Simulation summary

TaHfLaO₆ [P3̄1c]
functional: r2SCAN
electron mass m* in the basal (ab) plane: 2.3 m_0
electron effective mass along c: 12 m_0

CsBaPS4 [Pnma]
functional: r2SCAN+rVV10
m_e* along b: 0.56 m_0
electron effective mass along c: 0.65 m_0
electron m* (∥ a): 0.90 m_0